{"formula": "Nb4CrFeB4", "sg": "P4/m", "xc": "OFR2", "net magnetization [μ_B/atom]": 0.17}
{"formula": "Co2NiPt2", "sg": "Amm2, No. 38", "xc": "HSE06", "net magnetization [μ_B/atom]": 1.13}
{"formula": "μ-W6Fe7", "xc": "r²SCAN", "net magnetization [μ_B/atom]": 1.15}
{"formula": "Mn2VGeN", "sg": "I4/mcm, No. 140", "xc": "r²SCAN", "remark": "doubtful", "net magnetization [μ_B/atom]": 1.07}
{"formula": "Rb3CrF6", "sg": "Fm-3m, No. 225", "xc": "vdW-DF", "net magnetization [μ_B/atom]": 0.30}
{"formula": "CsNpCuS3", "sg": "Cmcm", "xc": "TM", "net magnetization [μ_B/atom]": 0.50}
{"formula": "LiCrGe2O6(001) slab", "sg": "C2/c, No. 15", "case": "10.2 Å thick", "xc": "HISS", "net magnetization [μ_B/atom]": 0.30}
{"formula": "Sc4Ir2Si", "case": "slab cut parallel to the (0001) plane, approximately 15 Å thick, indexed in the ordered unit cell, with Ti on the outermost Sc sites", "xc": "LDA", "net magnetization [μ_B/atom]": 0.00}
{"formula": "VTlF2", "case": "slab cut parallel to the (11-20) plane, approximately 10 Å thick, indexed in the ordered unit cell, with Ga on the outermost Tl sites", "xc": "PBEsol", "net magnetization [μ_B/atom]": 0.73}
{"formula": "CeIrGe3", "sg": "I4mm, No. 107", "xc": "r²SCAN", "net magnetization [μ_B/atom]": 0.14}
{"formula": "double perovskite In2MnNiO6(010) slab", "case": "5.3 Å thick", "xc": "r²SCAN+rVV10", "net magnetization [μ_B/atom]": 0.50}
{"formula": "Rb2NaRuF6(110) slab", "sg": "Fm-3m, No. 225", "case": "12.0 Å thick", "xc": "BEEF-vdW", "net magnetization [μ_B/atom]": 0.10}
{"formula": "BaCaRuAlO6", "sg": "F-43m", "xc": "r²SCAN+SOC", "remark": "not the ground state", "net magnetization [μ_B/atom]": 0.30}
{"formula": "FeCoPt4Ni6", "sg": "Immm, No. 71", "xc": "r²SCAN", "net magnetization [μ_B/atom]": 0.98}
{"formula": "RhCo3Pt", "case": "(11-20) film, about 8 Å thick", "xc": "PBEsol", "net magnetization [μ_B/atom]": 1.22}
{"formula": "Mg2MnI4Br2", "sg": "C2/m, No. 12", "xc": "rVV10", "net magnetization [μ_B/atom]": 0.56}
{"formula": "Fe3Pt2Ni5", "sg": "P4/mmm", "case": "(110) surface, 5.5 Å film", "xc": "HSE06", "net magnetization [μ_B/atom]": 1.52}
{"formula": "Cs2NiBr5(100) slab", "sg": "I4mm, No. 107", "case": "15.0 Å thick", "xc": "r²SCAN+rVV10", "net magnetization [μ_B/atom]": 0.12}
{"formula": "Mn2Fe2Co(11-20) slab", "sg": "R3m, No. 160", "case": "7.3 Å thick", "xc": "PBEsol", "remark": "doubtful", "net magnetization [μ_B/atom]": 0.71}
{"formula": "Fe2PtNi(11-20) slab", "sg": "R-3m, No. 166", "case": "7.8 Å thick", "xc": "PBEsol", "net magnetization [μ_B/atom]": 1.67}
{"formula": "YMn2Ge2", "sg": "Fmmm, No. 69", "xc": "PBEsol", "net magnetization [μ_B/atom]": 0.79}
{"formula": "C14 NbMn2(10-10) slab", "case": "4.1 Å thick", "xc": "PBEsol", "net magnetization [μ_B/atom]": 0.30}
{"formula": "MnFeAl2", "case": "slab cut parallel to the (110) plane, slab thickness of about 8 Å", "xc": "HSE06", "net magnetization [μ_B/atom]": 1.51}
{"formula": "Cu3Au-type Ni3In", "xc": "MS0", "net magnetization [μ_B/atom]": 0.28}
{"formula": "MgCr5Te3Se5", "sg": "Cm, No. 8", "xc": "HSE06", "net magnetization [μ_B/atom]": 1.14}
{"formula": "Co3CSn", "sg": "R-3m, No. 166", "xc": "PBEsol", "net magnetization [μ_B/atom]": 0.27}
{"formula": "YCo2In(001) slab", "sg": "Pmma, No. 51", "case": "21.2 Å thick", "xc": "HSE06", "net magnetization [μ_B/atom]": 0.86}
{"formula": "Fe4Rh5Zn(110) slab", "sg": "P4/mmm, No. 123", "case": "8.4 Å thick", "xc": "HISS", "net magnetization [μ_B/atom]": 1.88}
{"formula": "Mn3Sb2(10-11) slab", "sg": "R-3m, No. 166", "case": "9.0 Å thick", "xc": "r²SCAN", "net magnetization [μ_B/atom]": 2.26}
{"formula": "H2V2O5", "sg": "C2/m", "case": "(100) surface, 6.0 Å film", "xc": "PBEsol", "net magnetization [μ_B/atom]": 0.22}
{"formula": "FeCo2(001) slab", "sg": "C2/m, No. 12", "case": "11.9 Å thick", "xc": "r²SCAN", "net magnetization [μ_B/atom]": 2.18}
{"formula": "Fe2Co3Ni2", "sg": "R3m", "case": "(11-20) surface, 6.2 Å film", "xc": "r²SCAN+rVV10", "net magnetization [μ_B/atom]": 1.88}